| Crystal | Symmetry | System | Functional | Remark | Result |
|---|---|---|---|---|---|
| TiTa3N2 | P3m1 | - | AM05 | - | volume 13 Å³ per atom |
| InRh2Li | Fm-3m | - | DFT-HSE06 | - | theoretical band gap 0.0 eV |
| HgCaBr2 | R-3m | - | DFT-r2SCAN | without LO-TO splitting | highest zone-center phonon frequency 233 cm⁻¹ |
| CdO | R3m | [0001] axis strained uniaxially by +2% | DFT-r2SCAN | - | lowest optical phonon at the zone centre (negative if imaginary) 43.61 cm⁻¹ |